First-principles data

monoclinic Y3RuGa3 [C2/m] | r²SCAN | volume 21.9 Å³/atom
triclinic Na2BeSnF6 [P1] | r²SCAN | volume 13.9 Å³/atom